- tetragonal Ta2Ti5WMo4 in No. 139: EAM (force field) (remark: doubtful: the cell and its end members may not have kept one structure) enthalpy of mixing ΔH_mix from the P4/mmm end members TaW3Mo2 and TaTi3Mo2 56.47 meV per atom